Computed values

Experimentally, O4SiZn2 (willemite, R-3) at ambient pressure has a static permittivity of 6.6 (ceramic, at microwave frequency). r2SCAN+D3(BJ)-ATM predicts that O4SiZn2-II (P = 6 GPa) has a static dielectric constant of 10.0. PBEsol predicts that monoclinic Li3NaSe6Zr2 in C2 (remark: doubtful) has a static dielectric constant of 29.8. r²SCAN predicts that GaB4P4Sb in I-4 has a static dielectric constant of 10.6. In experiments on O2Sn (P42/mnm), the static permittivity is 9 (ceramic). PBEsol predicts that rutile O2Sn in P4_2/mnm (remark: doubtful: two programs disagree under PBEsol) has a static dielectric constant of 12.5. SOGGA11 gives tetragonal Al6AsP5 in P-4m2 (remark: doubtful) a static dielectric constant of 11.2. SOGGA gives BaSnN2 in I-42d a static dielectric constant of 18.8. PBEsol gives monoclinic Ca5O6Sr in C2/m a static dielectric constant of 17.4. r²SCAN gives rhombohedral CaO6Sb2Sn in R3 a static dielectric constant of 7.8. PBEsol predicts that monoclinic AlAsGa2P2 in Cm (+1.6% axial strain along [100] at fixed cross-section) (remark: doubtful) has a static dielectric constant of 12.9. PBEsol predicts that rhombohedral BiMgO3 in R3 has a static dielectric constant of 20.4. r²SCAN predicts that trigonal Ge2O6Ti in P-31m has a static dielectric constant of 34.8. r²SCAN gives rhombohedral Cu3S3TaTe in R3m a static dielectric constant of 6.8. PBEsol predicts that tetragonal GeMg3Se4 in I-42m (at the lattice parameters of Mg3SnSe4) has a static dielectric constant of 10.3. PBEsol predicts that monoclinic Cd2GeO4 in C2/m (remark: doubtful: two programs disagree under PBEsol) has a static dielectric constant of 21.3. PBEsol predicts that tetragonal N2TiZn in I-42d has a static dielectric constant of 15.4. PBEsol gives orthorhombic K2PdTe2 in Immm (remark: doubtful) a static dielectric constant of 12.1. r2SCAN+D3(BJ) gives LiAlS2O8 in C2/m a static dielectric constant of 8.5. r²SCAN gives trigonal BeCaHSb in P3m1 a static dielectric constant of 15.5. PBEsol gives monoclinic S2Se2SiSn in C2 a static dielectric constant of 10.1. PBEsol predicts that rhombohedral HgS3Zn2 in R3m (remark: doubtful) has a static dielectric constant of 12.4. r²SCAN gives hexagonal InKO2 in P6_3/mmc (+2% equibiaxial strain in (11-20)) a static dielectric constant of 10.3. When ZnTe (zincblende, F-43m) is measured, the static permittivity is 10.4. PBEsol predicts that ZnTe in R3m (remark: doubtful) has a static dielectric constant of 11.3. PBEsol predicts that monoclinic Be3CdS2Te2 in Pm has a static dielectric constant of 9.3. r²SCAN gives CdSnO3 in R3c a static dielectric constant of 15.5.